DFT results

Mg2Cd4SSe5 in Pm, Sb substituting for Se (site 1 of 5), 1 in 10
functional: r²SCAN
net spin moment of the cell: 1 μB
largest spin moment on one atom: 0.338 μB

PbFCl-type NdSeF, neutral V<sub>Nd</sub>, 24-atom cell
functional: r²SCAN
remark: doubtful: the cell isn't fully relaxed
net spin moment of the cell: 18.47 μB
largest spin moment on one atom: 2.706 μB

intermetallic HfPd<sub>6</sub>Zn<sub>5</sub> in Cmmm, no. 65, neutral Zn<sub>Pd</sub> (next to 2 Hf, 4 Pd and 6 Zn), 36-atom cell
functional: BEEF-vdW
density of states within about 0.4 eV of the Fermi level: 0.384 states/eV per atom

YHBrI in P6<sub>3</sub>mc, no. 186, two-dimensional structure, 1 layer
functional: optB88-vdW
remark: doubtful: it includes the strain energy of another functional's geometry
energy of formation: -1.64 eV/atom